Computed values

Task: estimate the HSE06 result for NaO3 (space group Imm2, #44).
Answer: sizes of the largest moments within atomic spheres (O) 0.31 μB

Q: What does r2SCAN give for Ga3IrSc3Si2 (space group P-62m, #189)?
A: The mean Bader charge (Sc) is 1.54 e, the mean Bader charge (Ir) is -1.81 e, the mean Bader charge (Ga) is 0.06 e and the mean Bader charge (Si) is -1.49 e.

Task: estimate the r2SCAN result for LuCs3Sb2O6 (space group P-3m1, #164).
Answer: electrons per atom (filled shells, Sb 5s) 1.3, band centre from the valence band top (filled shells, Sb 5s) -6.66 eV, electrons per atom (filled shells, Sb 5p) 1.8, band centre from the valence band top (filled shells, Sb 5p) -3.21 eV, electrons per atom (filled shells, O 2p) 5.1 and band centre from the valence band top (filled shells, O 2p) -2.18 eV

Q: What does HSE06 give for Ti2Sm2O5S2 (space group I4/mmm, #139) (remark: 4f levels left out)?
A: The calculated least direct gap is 1.97 eV.
Measurements on it find a band gap of 2.0 eV.

Task: estimate the r2SCAN result for GaN (space group P42/mnm, #136).
Answer: formation energy -0.6 eV/atom
Experimentally, GaN (P63mc) has a formation enthalpy of -37.7 kcal/mol, or -0.817 eV/atom (standard heat of formation extracted from N2 equilibrium pressure curve, equilibrium N2 pressure).

Task: estimate the r2SCAN+rVV10 shifted to the HSE06 gap result for Tl2B2Se7 (space group C2/c, #15).
Answer: calculated onset above band gap 0.17 eV, onset of direct absorption at 10 per μm 2.74 eV, direct absorption at 589 nm 0.043 per μm and efficiency of an ideal solar cell 0.5 μm thick by direct absorption 16.9 %

Task: estimate the r2SCAN+U+rVV10 result for Cr2O5 (space group P-1, #2).
Answer: formation energy -1.6 eV/atom

Q: What does r2SCAN give for CuLaSb (space group P63/mmc, #194)?
A: The volume is 25 Å³/atom.

Task: estimate the r2SCAN result for Ga3Cr (space group P42/mnm, #136).
Answer: field gradient Vzz (Cr) 1.55 ×10²¹ V/m², field gradient's asymmetry (Cr) 0.19, quadrupole coupling size (Cr) 5.63 MHz and highest NQR line (Cr) 2.83 MHz

Q: What does r2SCAN give for Pd2YGeSi (space group I4mm, #107)?
A: The resistivity times mean free path along worst axis is 15.1 ×10⁻¹⁶ Ω m².

Task: estimate the r2SCAN result for Rh6BSb2 (space group C2/m).
Answer: interband ε2 (0.5 eV) 25, interband ε2 (0.75 eV) 33, interband ε2 (1 eV) 25, interband ε2 (1.25 eV) 35, interband ε2 (1.5 eV) 51 and interband ε2 (2 eV) 37

Task: estimate the r2SCAN result for TaVPd14 (space group P4/mmm).
Answer: largest spin moment within a sphere 1.41 μB

Q: What does r2SCAN give for Ga5Cu6Y3 (space group Immm, #71)?
A: The states at the Fermi level per eV per atom of its element (Y 4d) is 0.87, the states at the Fermi level per eV per atom of its element (Cu 3d) is 0.13, the states at the Fermi level per eV per atom of its element (Ga 4s) is 0.050 and the states at the Fermi level per eV per atom of its element (Ga 4p) is 0.47.

Task: estimate the r2SCAN result for RhLa2SrO6 (space group P21/c, #14).
Answer: bulk modulus 138 GPa

Q: What does r2SCAN+rVV10 give for NbSeBr3 (space group P2/c, #13)?
A: The mean Bader basin volume (Nb) is 13.0 Å³, the mean Bader basin volume (Se) is 28.3 Å³ and the mean Bader basin volume (Br) is 33.0 Å³.

Q: What does r2SCAN give for Ti3Ni2IrAl3 (space group P-62m)?
A: The interband ε2 (3 eV) is 17 and the interband ε2 (5 eV) is 7.8.